Simulation summary

## ScSeF (space group Pmmn)
evGW@r2SCAN results
calculated lowest direct bandgap: 4.242 eV

## vanadium pentasulfide (V2S5) (space group Pmmn)
HISS results
calculated lowest direct bandgap: 1.894 eV
hole effective mass mh* harmonically averaged over directions: 0.927 m_e

## Au2ZnSiS2Te2 (space group C2)
GGA-PBEsol results
calculated lowest direct bandgap: 1.330 eV

## Cd3Hg2S3Te2 (space group I-4m2), +2.4% uniaxial strain along [001], other dimensions held
HSE06 results
calculated lowest direct bandgap: 0.624 eV
E(ε) − E(0): 2.777 meV/atom
uniaxial stress (tension positive): 1.429 GPa

## Cs2LiNF6 (space group Fm-3m), under 9 GPa
QSGW results
calculated lowest direct bandgap: 6.277 eV

## Mg2AgF5 (space group Cmcm), -1% biaxial strain in the (001) plane
HISS+SOC results
calculated lowest direct bandgap: 5.271 eV
E(ε) − E(0): 1.075 meV/atom
average in-plane stress (tensile positive): -1.378 GPa

## SrInAlS4 (space group P4/nbm)
evGW@r2SCAN results
calculated lowest direct bandgap: 4.621 eV

## hafnium triselenide (HfSe3) (space group P2_1/m), +1.5% [010] uniaxial strain
r2SCAN+rVV10 results
calculated lowest direct bandgap: 1.046 eV

## Sr2BiSbO6 (space group R-3)
HSE06 results
calculated lowest direct bandgap: 4.081 eV
median of the energy distribution of optical transitions: 9.025 eV

## 2H-copper aluminum oxide (space group P6_3/mmc), +6.75% shear deformation between [1-100] and [0001]
MN12-SX results
calculated lowest direct bandgap: 4.082 eV

## C6H12N2PdS4 (space group P-1), under 6 GPa
LDA results
calculated lowest direct bandgap: 2.142 eV

## InSc4N5 (space group I4/m), -1.5% biaxial strain in the (001) plane
PBE0 results
calculated lowest direct bandgap: 3.157 eV